Formula, Case, Functional, Remark, Isotropic ²⁹Si hyperfine coupling a [MHz], Axial ²⁹Si hyperfine coupling b (A∥ = a + 2b) [MHz]
diamond cubic elemental silicon, "substitutional Ge atom paired with a C interstitial defect, charge +1, spin 1/2, about Cs symmetry, nucleus: Si with 4 Si at 2.29 to 2.36 Å, 3.39 Å from the atom with the most spin, mean of 2 alike", PBEsol on HSE06 geometries, "sensitive to the k-mesh; rough, as it's sensitive to the k-mesh; the isotropic part lacks core polarization", -23.1, -1.74
beta-trisilicon tetranitride, "Ge-for-Si substitution paired with the Si vacancy, charge -1, spin 1/2, about C1 symmetry, nucleus: Si with 4 N at 1.69 to 1.74 Å, 1.69 Å from the atom with the most spin", r²SCAN on HSE06 geometries, the isotropic part lacks core polarization, 25.2, -2.38